Calculated properties

compound & symmetry & system & theory & remark & result \\
\hline
N in-diffusion at Al/Ni-terminated NiAl(110) & - & the most weakly bound atom of an adsorbed layer of 5.7 N atoms/nm² (4 per cell), with the others left on the surface, from its most stable site on the surface to that up to 2.15 Å deep & r²SCAN+rVV10 on rescaled rev-vdW-DF2 geometries & not checked against measurements & energy barrier for the entire pathway, neglecting zero-point vibrational energy 1.41 eV \\
ferroelectric Pca2_1 HfO2(001) film sandwiched between Hf(0001) electrodes under short-circuit conditions & - & 8 cation planes thick, hcp Hf strained to fit the film, abrupt single-domain model, polarization counted from cubic fluorite & r²SCAN+rVV10 & not checked against measurements; the electrode is strained by up to 5.6% & electric field in the film perpendicular to the interfaces (positive in the polarisation direction) 3.5 MV/cm \\
(001) SnF4 & - & reaction Sn* + 4 F* + 2 HBr(g) → Sn vacancy + SnF2Br2(g) + 2 HF(g) at a top Sn atom (originally bonded to 6 F), 1.65 nm² cell & rev-vdW-DF2//r²SCAN+rVV10 & r2SCAN+rVV10 missed its lab check on which materials etch & overall energy of reaction per atom etched 2.11 eV \\
tetragonal rutile SnO2 & - & Sb-Al pair (Sb_Sn–Al_Sn), charge +1, spin 1/2, about C1 symmetry, nucleus: O with 1 Al at 2.12 Å and 2 Sn at 2.22 Å, with the most spin & HSE06 & - & integrated p spin density inside the atomic PAW sphere 0.707 electrons \\
reaction ZrF4* + Al* → ZrF3* + AlF* on Al-terminated D023-ZrAl3(110) & - & - & optB88-vdW//rev-vdW-DF2 & the same calculation in rev-vdW-DF2 missed its lab check; the saddle is only one stage's, and another may be higher; DFT didn't follow the whole path & activation energy relative to the separately adsorbed reactants 1.26 eV \\
NH2/NH-terminated β-Si3N4(0001) (6.0 and 6.0 nm⁻², respectively) & - & reaction N-SiH2(NEt2)* + N2H4 → N-SiH2(NHNH2)* + HNEt2 (co-reactant's ligand exchange; following N-H* + SiH2(NEt2)2 → N-SiH2(NEt2)* + HNEt2; the grafted Si is bonded to one NH of the surface), 1.50 nm² cell & HSE06-D3(BJ)//r²SCAN+rVV10 with a CCSD(T) cluster correction & r2SCAN+rVV10 missed its lab check on barriers & energy barrier relative to the adsorbed reactants 1.62 eV; relative energy of the TS (separated reactants = 0) 1.18 eV; reverse activation barrier E_a,r with respect to the adsorbed products 1.47 eV; overall activation energy (maximum energy increase from any state to any later state, including desorption) 1.62 eV \\
As2Se3 & C2/m & Se-site B (B_Se), on the 4i site with 3 As neighbours at a mean 2.64 Å, in the growth that favours it most, with chemical potentials relative to the elements of -0.27 eV for B and -0.2 eV for Se & r²SCAN+rVV10 with HSE06 band edges & a lower state may be missing; not checked against measurements & defect formation energy of the +3 charge state for E_F at the valence band edge 0.70 eV; defect formation energy of the +2 charge state for E_F at the valence band edge 1.47 eV; defect formation energy of the +1 charge state for E_F at the valence band edge 1.24 eV; defect formation energy of the -3 charge state for E_F at the valence band edge 4.12 eV; defect formation energy E^f for a mid-gap Fermi level 1.77 eV \\
homogeneous gas-phase protolytic reaction between WOCl3I and HI producing WOCl2I2 and HCl & - & - & ωB97M-V//ωB97X-D3(BJ) & - & Eckart tunnelling correction κ for the highest-energy TS at 100 °C 1.1; Eckart tunnelling correction κ for the highest-energy TS at 200 °C 1.1; Eckart tunnelling correction κ for the highest-energy TS at 300 °C 1; Eckart tunnelling correction κ for the highest-energy TS at 400 °C 1 \\